Computed values

Q: What does DFT-PBEsol give for LiTaO3 [R3c] (LiNbO3-type phase, biaxial tension in (0001), εxx = εyy, σzz = 0, z normal to the plane) (remark: not checked against measurements; the functionals may not fail in the same way; in r2SCAN an instability sets in before the peak)?
A: The theoretical biaxial strength at the first true-stress peak is 11.6 GPa and the biaxial engineering strain at peak stress is 10 %.